DFT results

Crystal; Symmetry; Method; zz component of the Pt electric-field-gradient tensor in its principal axis system [×10²¹ V/m²]; EFG asymmetry (Pt)
monoclinic Ge₄Pt₂Sr₃; #12; r²SCAN; 20.3; 0.97